First-principles data

DFT (PBEsol) gives HfTi3CN3 (Pm-3m) (fixed HfZr3CN3 cell) a mean nearest-neighbor separation of 2.284 Å and a mean bond length between the Ti site and its 6 nearest neighbours of 2.284 Å.

BEEF-vdW gives Cs2AuBr (P4/mmm) a lowest zone-center optical phonon frequency (negative if imaginary) of 31.41 1/cm.

r2SCAN meta-GGA gives Hg3Zn4Se7 (R3) an enthalpy of formation of -0.58 eV per atom.

AM05+U+SOC gives Gd3GaO6 (R3) a total magnetic moment per atom of 2.09 μB per atom.

r2SCAN meta-GGA predicts that In3Al2AsSb4 (R3m) (at 1.5 GPa) (remark: without LO-TO splitting) has a top zone-centre optical mode of 361 1/cm.

r2SCAN meta-GGA predicts that Cu2In2S3Te (C2) has a CBM effective mass of 0.07 m_e.

DFT (PBEsol) predicts that MgSc2Cd (P4/mmm) has an electronic density of states near the Fermi level (within about 0.2 eV) of 1.127 states/eV per atom, a mean Fermi speed of 2.282 10⁵ m/s, a modulus of rigidity (Hill average) of 33.45 GPa, an isotropic Young's modulus in the Voigt–Reuss–Hill (VRH) scheme of 85.19 GPa, a C11 of 121.3 GPa and a C12 of 7.02 GPa.

HSE06 hybrid DFT gives NbGeAs (I4mm) a cell volume per atom of 16.1 Å³/atom.